Simulation summary

Compound	Case	Theory	Remark	per-sample mean magnitude of the ¹⁷O nuclear quadrupole coupling constant C_Q, averaged across 7 quenched samples [MHz]	Average magnitude of the ¹⁷O quadrupole coupling constant C_Q, lowest of 7 melt-quenched structures [MHz]	¹⁷O ⟨abs(C_Q)⟩ (max over 7 quenched cells) [MHz]	Sample-to-sample 1σ of the mean ¹⁷O quadrupolar coupling strength C_Q, 7 quenched samples [MHz]	Mean size of the quadrupole coupling C_Q of ⁶⁷Zn, mean over 7 quenched samples [MHz]	Lowest average absolute ⁶⁷Zn quadrupole coupling constant C_Q of 7 quenched models [MHz]
a-InZnO (In:Zn = 1:2)	pristine structure	r²SCAN with semicore states	such values missed their lab check; a learned potential made the glass	2.53	2.21	2.72	0.17	21.0	19.8